{"compound": "AlH(CH3) adsorbed on Al-terminated θ-CuAl2(001) precovered with 3.8 (Cp) per nm²", "system": "supercell area of 1.83 nm²", "method": "optB88-vdW//rev-vdW-DF2", "remark": "the same calculation in rev-vdW-DF2 missed its lab check on clean surfaces; the surface itself rearranges; an adsorbed state may be short-lived; the search may have missed a lower arrangement of the layer; the clean surface's cell may differ in width", "change in adsorption energy from the clean surface (positive if weaker) [eV]": 1.28}
{"compound": "α-cristobalite SiO₂(101) with a single-silanol density of 4.9 nm⁻²", "system": "band of the O-H stretch of OH bonded to Si (one mode per cell) at the reacting site before the step O-SiMe3* + ZrCl4 → O-ZrCl3* + SiMe3Cl (earlier: SiMe3(NMe2) binds at O-H and loses NMe2 as HNMe2), 1.6 nm² surface cell", "method": "r2SCAN+rVV10", "mean length of the stretching bonds [Å]": 0.963, "Cartesian force constant between the bond's two atoms (along the bond) [eV/Å²]": 48.9}
{"compound": "amorphous ternary oxide containing gallium and zinc in a mole ratio of 1 to 2", "system": "O atom (bonded to 4 Zn; 2.96 Å from the defect) at an O vacancy holding one H (charge +1; as H on metal; the missing O was bonded to 1 Ga and 2 Zn; nearest metals Ga at 1.7 Å, Zn at 2.0 Å, Zn at 2.1 Å, Ga at 3.0 Å and Zn at 3.4 Å)", "method": "HSE06 on r2SCAN geometries", "remark": "such values missed their lab check; a learned potential made the glass", "quadrupole coupling C_Q of ¹⁷O [MHz]": -1.52}
{"compound": "gallium(III) nitride (GaN)", "system": "complex of manganese at the gallium position and indium at the gallium position, charge +2, spin 1, about C1 symmetry, nucleus: N with 1 Mn at 1.82 Å and 3 Ga at 2.04 Å, 1.82 Å from the atom with the most spin, mean of 2 alike", "method": "DD-PBE0 on HSE06 geometries", "isotropic ¹⁴N hyperfine coupling a [MHz]": -2.41, "axial ¹⁴N hyperfine coupling b (A∥ = a + 2b) [MHz]": -2.05, "quadrupole coupling eQVzz/h of ¹⁴N [MHz]": 1.18, "net spin on the atom (in its Voronoi cell) [electrons]": -0.039}
{"compound": "amorphous ternary oxide containing indium and gallium in a mole ratio of 1 to 2", "system": "Ga atom (bonded to 5 O; 2.43 Å from the defect) at interstitial H (charge -1; as a hydroxyl; nearest metals Ga at 2.3 Å, Ga at 2.4 Å, Ga at 2.6 Å, Ga at 3.0 Å and In at 3.3 Å)", "method": "r2SCAN", "remark": "such values missed their lab check; a learned potential made the glass; metals trap two of the electrons, and in HSE06 such forms are almost never as stable as charge +1", "quadrupole coupling C_Q of ⁷¹Ga [MHz]": -10.6, "field-gradient asymmetry η": 0.79}
{"compound": "NaCl-type CaO with 8 Zn substituted for Ca per 16 formula units", "system": "single SQS, zero stress, space group P1", "method": "r2SCAN+rVV10", "remark": "not checked against measurements", "effective coordination number of Ca": 5.9, "largest displacement of Ca from its ideal site [Å]": 0.15, "largest displacement of O from its ideal site [Å]": 0.55}
{"compound": "dissociation of adsorbed CH₃CH₂I into adsorbed CH₃CHI and H on CO-precovered Mo(110) (10.7 CO per nm²)", "system": "supercell area of 1.12 nm²", "method": "rev-vdW-DF2", "remark": "this method missed its lab check on clean surfaces' barriers; the layer rearranges into a higher form than its reference, and a lower one may exist; an adsorbed state may be short-lived", "reverse activation barrier from the separately adsorbed products [eV]": 0.64}
{"compound": "Ba/Ta co-substituted Pca2₁ Hf₀.₅Zr₀.₅O₂ (Ba on 3.12% of cation sites, Ta on 6.25% of cation sites)", "system": "0 GPa, one Zr₁₅Hf₁₄Ta₂BaO₆₄ quasirandom supercell, spatially uniform +P to −P switching, tetragonal pathway", "method": "r2SCAN+rVV10", "remark": "this method missed its lab check; real films switch at far lower fields", "intrinsic coercive field from the path's steepest slope (forward) [MV/cm]": 12.2, "intrinsic coercive field from the path's steepest slope (backward) [MV/cm]": 12.4}